DFT results

With SevenNet-0 (machine-learned potential), we obtain for Be at the Mn position in CrB-type manganese monoboride (on 1 of 12 sublattice sites) a substitution energy of 0.4 eV.